MgHfO3 (magnesium hafnate) in R-3 by PBEsol -> shear modulus (Hill average) 77.33 GPa, Young's modulus (Hill average) 198.9 GPa, elastic constant C11 295.7 GPa, elastic constant C12 135.5 GPa, elastic constant C13 82.00 GPa
ordered Ga0.5Al0.5As0.75Sb0.25 in R3m by PBEsol -> shear modulus (Hill average) 37.14 GPa, Young's modulus (Hill average) 93.62 GPa, elastic constant C11 120.8 GPa, elastic constant C12 40.95 GPa, elastic constant C13 32.90 GPa, elastic constant C33 130.5 GPa
CrReB2 in Amm2 by PET-OMat-S (machine-learned potential) -> shear modulus (Hill average) 161.1 GPa, Young's modulus (Hill average) 412.1 GPa, Poisson's ratio (Hill average) 0.279, longitudinal speed of sound in a polycrystal 6.732 km/s, transverse speed of sound in a polycrystal 3.728 km/s, elastic Debye temperature 587.9 K
GaKF3 in P-1 by PBEsol -> shear modulus (Hill average) 8.29 GPa, Young's modulus (Hill average) 21.12 GPa, highest zone-centre vibration of the computed cell 571.9 cm⁻¹, Poisson's ratio (Hill average) 0.274, longitudinal speed of sound in a polycrystal 2.907 km/s, transverse speed of sound in a polycrystal 1.623 km/s
MgZnSe2 in R3m by MACE-MPA-0 (machine-learned potential) -> shear modulus (Hill average) 20.79 GPa, Young's modulus (Hill average) 54.88 GPa, elastic constant C11 84.88 GPa, elastic constant C12 37.37 GPa, elastic constant C13 30.26 GPa, elastic constant C33 92.24 GPa
chalcopyrite CdGeP2 in I-42d by r2SCAN -> shear modulus (Hill average) 39.22 GPa, Young's modulus (Hill average) 100.1 GPa, elastic constant C11 113.4 GPa, elastic constant C12 53.94 GPa, elastic constant C13 58.57 GPa
ordered BeMgS0.5Te1.5 in P-4m2 by PBEsol -> shear modulus (Hill average) 17.68 GPa, Young's modulus (Hill average) 47.58 GPa, elastic constant C11 85.78 GPa, elastic constant C12 22.93 GPa, elastic constant C13 40.67 GPa
PdPtTi2Si2 in Pmn2_1 by MACE-MPA-0 (machine-learned potential) -> shear modulus (Hill average) 83.44 GPa, Young's modulus (Hill average) 216.5 GPa, Poisson's ratio (Hill average) 0.297, longitudinal speed of sound in a polycrystal 5.869 km/s, transverse speed of sound in a polycrystal 3.152 km/s, elastic Debye temperature 425.4 K